First-principles data

rev-vdW-DF2 run on one V atom on free-standing monolayer 1H-TaS2 with two S vacancies, one in each face and as close as they can be (remark: not checked against measurements; assumes that the spin changes freely) finished: barrier to pass through the sheet from where it lands = 2.01 eV
B3LYP-D4/C-PCM run on first transition state in the aqueous oxidation of the Si-Ge bond of SiH2(GeH3)-GeH3 (a cluster model of SiGe) by HO2⁻, 3 further explicit waters, etchant at 1 mol/L, multistep oxidation; at this point: Si-O forms finished: Si-Ge distance (bond to the leaving group) = 2.391 Å, magnitude of the imaginary frequency = 86 cm-1, Si-O distance (forming bond) = 2.319 Å, angle between the forming bond and the bond to the leaving group = 81 degrees
r²SCAN+rVV10 run on freestanding ZrO2 membrane with (001) faces and 6 cation layers, derived from the polar oIII polymorph (Pca2_1), polar axis [001], 2 HCl added to each side of the 27 Å² surface cell, positive and negative refer to the as-cut polarization (remark: not checked against measurements; the film left that phase as it relaxed, and what it became depends on the search) finished: effective coordination number in cation layer 1 (counted from the polarization's positive face) = 6.7, effective coordination number in cation layer 2 (counted from the polarization's positive face) = 6.9, effective coordination number in cation layer 3 (counted from the polarization's positive face) = 6.8, effective coordination number in cation layer 4 (counted from the polarization's positive face) = 6.8, effective coordination number in cation layer 5 (counted from the polarization's positive face) = 6.9, effective coordination number in cation layer 6 (counted from the polarization's positive face) = 6.7
r²SCAN+rVV10 run on monoclinic Hf0.5Zr0.5O2 (P21/c) alloyed with Ti at 6.25% of the metal sites, ε_xx = ε_yy = +1% referred to the polar phase's (111) plane, this phase's own lowest-energy orientation, one SQS realization, Hf15Zr15Ti2O64 finished: mean Bader charge of Ti = 2.35 e, mean Bader charge of Hf = 2.72 e, mean Bader charge of Zr = 2.68 e, mean Bader charge of O = -1.34 e
PBEsol on r²SCAN+rVV10 geometries run on short-circuited metal-insulator-metal stack (metal: W(110), insulator: wurtzite GaN(0001)), 8 cation planes thick, bcc W strained to fit the film, single domain (remark: the same calculation in r2SCAN+rVV10 missed its lab check; an interface reacted; a band edge is near the Fermi level in r2SCAN+rVV10, so carriers may spill into the film; includes any change in the interface's bonding) finished: change in the electron barrier on polarization switching (pointing away from the electrode minus toward it) = -0.98 eV
ωB97M-V/SMD//B3LYP-D4 run on the aqueous cleavage of the Ge-O bond of GeCl2(OH)-OGeH3 (a cluster model of GeO2) by HF2⁻, 3 further explicit waters, etchant at 1 mol/L, associative path (remark: this method missed its lab check) finished: Gibbs energy of the product complex relative to the separated reactants (25 °C) = -7.8 kJ/mol
PBE0-D3(BJ)/SMD//B3LYP-D4 run on aqueous cleavage of the Si-N bond of Si(OSi(OH)3)(OH)2-NHSiH3 (a cluster model of nitride with silica on it) by H3PO4, 3 additional explicit H₂O, etchant at 1 mol L⁻¹, associative reaction path (remark: this method missed its lab check) finished: Gibbs energy of the reactant complex relative to the separated reactants (25 °C) = 8.2 kJ/mol, Gibbs energy of the first transition state relative to the separated reactants (Si-O forms, 25 °C) = 25.5 kJ/mol, Gibbs energy of the intermediate relative to the separated reactants (adduct, 25 °C) = -4.8 kJ/mol, Gibbs energy of the second transition state relative to the separated reactants (Si-N breaks, 25 °C) = 8.5 kJ/mol, Gibbs energy of the product complex relative to the separated reactants (25 °C) = -49.5 kJ/mol
PBEsol ΔSCF on HSE06 geometries run on all-amorphous HfO2-on-SiO2 stack, Si atom (bonded to 3 O at 1.58 to 1.62 Å and 1 F at 1.63 Å; bonded to the added F; 1.4 Å into the amorphous SiO2 from the interface) at an O vacancy with added F (charge +1; 0.1 Å into the amorphous HfO2 from the interface) in a stack (remark: atoms' shifts narrowly missed their lab check; one small model of the interface; the frozen core made Si's shifts 12% too large in test molecules) finished: core-level Si 2p binding-energy shift (relative to the mean line inside the amorphous SiO2 without the defect) = 1.22 eV, initial-state part of the Si 2p shift (relative to the mean line inside the amorphous SiO2 without the defect) = 1.27 eV, final-state (screening) part of the Si 2p shift (relative to the mean line inside the amorphous SiO2 without the defect) = -0.05 eV